DFT (PBEsol) predicts that a (10-10) slab of trigonal Al2ScGa3N6 (No. 157) (film thickness 9.8 Å) has a calculated VBM–CBM gap of 2.21 eV.
revPBE predicts that the (110) surface of Heusler MnCo2Si (Fm-3m) (7.8 Å film) has a calculated VBM–CBM gap of 0.00 eV. Measurements on bulk MnCo2Si (full-Heusler, Fm-3m) find a band gap of 0 eV (metallic, no gap).
r²SCAN+rVV10 gives monoclinic ZrHf2S2Se2Te2 (No. 5) a calculated VBM–CBM gap of 0.47 eV.
DFT (PBE) gives a (11-20) slab of rhombohedral GeTe (film thickness 12.7 Å) a calculated VBM–CBM gap of 0.67 eV. Experimentally, bulk GeTe (R3m) has an optical gap of 0.5 eV.
HSE06@PBE gives trigonal Ga3P2As (No. 156) a calculated VBM–CBM gap of 1.75 eV.
DFT (r2SCAN) gives triclinic Zn2Mg2Si4P3N5 (No. 1) a calculated VBM–CBM gap of 2.11 eV.
HSEsol gives monoclinic Sn2Hf2Se3S5 (No. 8) (remark: doubtful: the step to a band edge, which was taken from another method's bands, may not hold here) a calculated VBM–CBM gap of 0.00 eV.
hybrid DFT (HSE06) gives a (11-20) slab of trigonal Al2GaSb3 (No. 156) (film thickness 10.9 Å) a calculated VBM–CBM gap of 0.99 eV.